Simulation summary

crystal; method; remark; adatom binding energy relative to the free atom (negative = bound) [eV]
a single Ir adatom on Ru(0001) under 1.5% of biaxial compression; PBEsol; the same calculation in r2SCAN+rVV10 missed its lab check on metal adatoms; -6.725
single W adatom on Cu(111) with In in a quarter of its top layer; r2SCAN+rVV10; "this method missed its lab check on metal adatoms; the adatom is metastable, as it's lower once it enters or rearranges the surface; functionals disagree on its spin; the added element's arrangement is assumed"; -3.752